First-principles data

PBE0@PBE predicts that Sb2O3 (P-3m1) (at 3 GPa) has a calculated direct gap E_g,dir of 2.152 eV. When Sb2O3 (orthorhombic, Pccn) at ambient pressure is measured, the optical gap is 3.3 eV. GGA-PBE gives TaAlO4 (P-4m2) (at 12 gigapascals) (remark: doubtful) an electron effective mass m* of 0.84 m_e. GGA-PBEsol gives ordered Zr0.2Ti0.8N (Immm) (at 6 gigapascals) a cell volume per atom of 9.6 Å³/atom. GGA-PBE predicts that ordered Sc0.25Ga0.5Al0.25N (P-42m) has a directional harmonic mean hole mass ⟨1/m_h*⟩⁻¹ of 1.681 m_e, an arithmetic mean of the Voigt and Reuss shear moduli of 74.70 GPa, a Young's modulus E in the Hill approximation of 194.6 GPa, an elastic constant C11 of 227.4 GPa and an elastic constant C12 of 136.4 GPa. PET-OMAD-S (machine-learned potential) gives Nb2Ti5N7 (C2/m) a formation energy per atom of -1.74 eV per atom. GGA-PBE gives stannite Cu2HgSnSe4 (I-42m) (remark: doubtful: it includes the strain energy of another functional's geometry) a formation energy per atom of -0.22 eV per atom. rev-vdW-DF2 gives InBNAs (P3m1) (at 0.5 gigapascals) an a of 2.968 Å, a unit cell dimension c of 15.46 Å, a theoretical density of 6.040 g/cm³, a mean NN distance of 2.113 Å, a shortest As nearest-neighbour distance of 1.992 Å and a maximum distance from As to its first-shell neighbors of 2.075 Å. rev-vdW-DF2 predicts that PbSnSSe (Pm) has a calculated E_g of 0.64 eV.